DFT (r2SCAN) predicts that Zr–vacancy pair on the Al sublattice in Zr4Al3 (P6/mmm) (remark: this method missed its lab check on diffusion in compounds; uses lower magnetic states in which it wasn't relaxed) has an effective formation energy (stoichiometric crystal at 300 °C) of 2.77 eV.
DFT (r2SCAN) gives an O atom (bonded to 2 In, 1 Ga and 1 Zn; 3.41 Å from the defect) at interstitial H (charge -1; as H on metal; nearest metals Zn at 1.7 Å, In at 1.9 Å, Zn at 2.7 Å, In at 2.9 Å and Ga at 3.3 Å) in InGaZnO4 in the amorphous phase (remark: not checked against measurements; a learned potential made the glass; usually not the lowest form at this charge; includes a lasting rearrangement of the glass; without the cell's charged background, about 0.2 eV higher per unit of positive charge; with the core hole its sign may differ) an initial-state O 1s binding-energy shift (relative to its element's mean in the defect-free film) of -0.22 eV and an initial-state O 1s binding-energy shift (relative to the same atom without the defect) of -0.19 eV.
PBE0-D3(BJ)//ωB97X-D3(BJ) predicts that the protonolysis reaction SiHCl3(g) + HN(CH3)2(g) → SiCl3N(CH3)2(g) + H2(g) has a reaction enthalpy at 298 K of -63.1 kJ/mol.
r²SCAN+rVV10//rev-vdW-DF2 predicts that an adlayer of CH on Si-terminated tetragonal WSi2(112) (1.24 nm² cell) (remark: not checked against measurements; the surface itself rearranges) has a mean formation energy per adsorbate (4.8 per nm², against CH4(g) and H2(g)) of 1.02 eV, a mean formation energy per adsorbate (6.4 per nm², against CH4(g) and H2(g)) of 1.11 eV, a mean formation energy per adsorbate (8.0 per nm², against CH4(g) and H2(g)) of 1.19 eV, a mean formation energy per adsorbate (8.8 per nm², against CH4(g) and H2(g)) of 1.23 eV and a mean formation energy per adsorbate (11.3 per nm², against CH4(g) and H2(g)) of 1.60 eV.
DFT (r2SCAN) gives t-phase Hf0.5Zr0.5O2 (space group P42/nmc) with 6.25 cation% Sn (stress-free, one quasi-random Hf15Zr15Sn2O64 cell) (remark: the same calculation in r2SCAN+rVV10 missed its lab check; the tetragonal cell has distorted in this method) an energy relative to the polar Pca21 phase of 48.9 meV per formula unit.
scalar-relativistic r²SCAN predicts that the isolated neutral Cl–Se diatomic system (lowest electronic state found) has a highest occupied orbital energy (0.5 Å apart) of -3.22 eV, a highest occupied orbital energy (0.6 Å apart) of -3.93 eV, a highest occupied orbital energy (0.7 Å apart) of -3.36 eV, a highest occupied orbital energy (0.8 Å apart) of -2.57 eV, a highest occupied orbital energy (0.9 Å apart) of -2.99 eV and a highest occupied orbital energy (1 Å apart) of -3.09 eV.
RPBE gives a 3-atom Ag cluster on Ru(0001), with a full layer of H in fcc hollows (lowest form found, unreacted with the surface) (remark: the same calculation in r2SCAN+rVV10 missed its lab check) a binding energy per atom against isolated adatoms (positive if bound) of 0.30 eV, an energy to detach one atom as an isolated adatom of 0.77 eV, an energy per atom relative to the bulk metal of 0.60 eV and a binding energy per atom against free atoms (positive if bound) of 1.41 eV.
transition-state theory on rev-vdW-DF2//r²SCAN+rVV10 predicts that the reaction [C2H3O2]* + MoO2Cl2 → Cl* + [C2H3O2]MoO2Cl* at a full inhibitor layer of acetic acid (bound by AcOH + OH* → C2H3O2* + H2O; 5.7 per nm²) on wurtzite-type CoO(0001) surface with a bridging OH coverage of 5.7 nm⁻² (model of the native oxide of Co) (1.40 nm² cell, gas at 10 Pa) (remark: not checked against measurements; from a constrained structure, not a true saddle; in the adsorbed product the ligand only bridges to the surface; its electronic state is in doubt; the product can fall back, so it assumes a further step that takes 1 s; this method nearly closes the oxide's gap; with estimated vibrations) has a log10 of the net rate per site in s⁻¹, ignoring competing reactions (250 °C) of -8.5, a log10 of the net rate per site in s⁻¹, ignoring competing reactions (400 °C) of -9.5 and a log10 of the net rate per site in s⁻¹, ignoring competing reactions (550 °C) of -10.1.
r²SCAN+rVV10 gives a β-Ga2O3 film (C2/m phase, (100) orientation, free-standing, 6 cation layers) (indexed on a 12.2 × 3.0 × 5.8 Å cell, 2×1 cell, with 2 HF taken up on each face per 35 Å² cell) (remark: not checked against measurements) a mean bond length of H2O bound to 1 cation (at the surface) of 1.99 Å and a mean Bader charge of H2O bound to 1 cation (at the surface) of 0.08 e.
r²SCAN+rVV10 gives one Mo atom on free-standing pristine hexagonal bilayer SiO2 (at the transition state for passing through) a distance from the sheet's mid-plane of 2.30 Å, a Bader charge of Mo of 0.36 e, a Hirshfeld moment of Mo of 4.84 μB, a net spin moment of 6 μB, a shortest Mo-O distance of 2.74 Å and a shortest Mo-Si distance of 3.15 Å.
transition-state theory on r²SCAN+rVV10 with PBEsol's prefactor gives a single Rh adatom at an A step (with a square microfacet), with Si in every second site of its edge, of Rh(111) (remark: this method missed its lab check on barriers; the adatom is metastable, as it's lower once it enters or rearranges the surface; the slab's magnetism may be an artefact; the added element's arrangement is assumed; the prefactor is assumed, and may be tenfold off; only a scale, as the barrier is under 3 kT) a rate per path of descending the step by exchange (25 °C) of 1.5e+11 s⁻¹, a rate per path of descending the step by exchange (100 °C) of 2.5e+11 s⁻¹, a rate per path of descending the step by exchange (250 °C) of 4.6e+11 s⁻¹ and a rate per path of descending the step by exchange (400 °C) of 6.5e+11 s⁻¹.
rev-vdW-DF2 predicts that the surface reaction AlBrI* → AlBr* + I* on the Al-terminated γ-TiAl(110) surface has a Al-I distance in the transition state (breaking bond) of 3.19 Å, a magnitude of the transition state's imaginary frequency (rigid slab) of 34 cm-1, a net Bader charge on the adsorbate in the transition state of -0.88 e and a zero-point correction to the forward barrier of -0.01 eV.
rev-vdW-DF2//r²SCAN+rVV10 gives the reaction O(surface) + 2 HBr(g) → 2 Br(surface) + H2O(g) on initially unmodified, bare monoclinic ZrO2(-111) in which 3.0 O per square nanometre have each given way to 2 Br (1.33 nm² cell) (remark: not checked against measurements) a mean reaction energy (from zero up to this coverage) of -1.60 eV and a mean reaction energy (from 1.5 per nm² up to this coverage) of -1.15 eV.
PBE0-D3(BJ)//ωB97X-D3(BJ) predicts that the gas-phase ion-pair formation e⁻ + SbOF → SbF⁺ + O⁻ + e⁻ (remark: not checked against measurements) has a thermochemical threshold energy at 0 K of 11.80 eV.
ωB97M-V//ωB97X-D3(BJ) predicts that gaseous Si(GeH3)F2 (name: difluoro(germyl)silicon) (remark: not checked against measurements) has an adiabatic ionization energy of 7.30 eV.
DFT (PBEsol) gives Hf-doped anatase TiO2 (2 Hf replacing Ti per 8 f.u.) (one quasi-random cell, stress-free, space group P-1, the ideal anatase cell's axes a ≤ b) (remark: not checked against measurements; functionals give different space groups) a lattice constant a of 3.817 Å, a lattice constant b of 3.823 Å, a lattice constant c of 9.848 Å, a volume per formula unit of 35.92 Å³ and a largest deviation of a cell angle from 90° of 0.1 degrees.